Calculated properties

crystal & symmetry & case & theory & remark & result & lab value \\
\hline
rock-salt MgS & Fm-3m & +2.25% biaxial strain in the (111) plane & PBEsol & - & mean electronic relative permittivity 5.491; long-wavelength refractive index (mean over directions) 2.343; birefringence (extraordinary less ordinary index) -0.013 & unstrained MgS (B1, Fm-3m): refractive index = 2.271 (at 589 nm); unstrained MgS (rock-salt, Fm-3m): electronic permittivity = 5.11 \\
Sc2InAlN4 & Pmmm, no. 47 & 15 GPa & PBEsol & doubtful & mean electronic relative permittivity 10.43; long-wavelength refractive index (mean over directions) 3.230 & - \\
MgHgS2 & R3m & - & PBEsol & doubtful & mean electronic relative permittivity 6.918; long-wavelength refractive index (mean over directions) 2.630 & - \\
hexagonal gallium monophosphide & - & - & PBEsol & doubtful & mean electronic relative permittivity 10.39 & GaP (F-43m): electronic permittivity = 9.11 (300 K) \\
ScIn2AlN4 & P-42m & - & PBEsol & - & mean electronic relative permittivity 6.800; long-wavelength refractive index (mean over directions) 2.608 & - \\
magnesium monoxide & Fm-3m, no. 225 & -0.8% (001) biaxial strain & PBEsol & - & mean electronic relative permittivity 3.259; long-wavelength refractive index (mean over directions) 1.805; birefringence (extraordinary less ordinary index) 0.009 & unstrained MgO (NaCl type, Fm-3m): electronic permittivity = 2.95 (infrared reflectivity oscillator fit); unstrained MgO (periclase, Fm-3m): refractive index = 1.74 (visible light) \\
Pb2AlTaO6 & P4/mmm & - & PBE & - & mean electronic relative permittivity 6.590; long-wavelength refractive index (mean over directions) 2.567 & - \\
TaNbV2O10 & Pm & +1.2% biaxial strain in the (100) plane & r2SCAN & - & mean electronic relative permittivity 5.159; long-wavelength refractive index (mean over directions) 2.271 & - \\